Simulation summary

rev-vdW-DF2 with spin-orbit coupling run on MoS2/Al2Se3 heterobilayer with polar α-In2Se3-type Al2Se3, 2×2 top layer, 30° interlayer rotation, √3×√3 polar bottom layer strained to fit, its intrinsic dipole pointing to MoS2 above its fourfold side (remark: not checked against measurements) finished: conduction band offset (MoS2's edge minus the polar layer's) = -1.384 eV, conduction band edge of MoS2 relative to the vacuum below the polar layer = -6.065 eV